Simulation summary

formula	system	functional	remark	result
chlorine incorporated in place of oxygen in a low-density amorphous InGaZnO₄ network (mass density 4.75 g/cm³)	O site originally coordinated by three Zn at 1.95, 2.00 and 2.05 Å and one In at 2.06 Å	HSE06 (relaxed in HSE06)	a learned potential made the glass; not checked against measurements; one site in one model; includes a lasting rearrangement of the glass	reaction energy for filling the oxygen vacancy with ½Cl₂ (charge state 0 → +1, Fermi level at the CBM, negative if favorable) -1.76 eV; reaction energy for filling the oxygen vacancy with ½Cl₂ (charge state +2 → +1, Fermi level at the CBM, negative if favorable) -2.18 eV
fluorine substituting for oxygen in amorphous indium gallium zinc oxide (In:Ga:Zn = 2:1:1)	O site, d(O–Zn) = 1.91, 1.95 Å and d(O–In) = 2.18, 2.28 Å in the pristine structure	HISS	a learned potential made the glass; not checked against measurements; one site in one model	reaction energy for filling the oxygen vacancy with ½F₂ (charge state 0 → +1, Fermi level at the CBM, negative if favorable) -5.08 eV; reaction energy for filling the oxygen vacancy with ½F₂ (charge state +2 → +1, Fermi level at the CBM, negative if favorable) -5.19 eV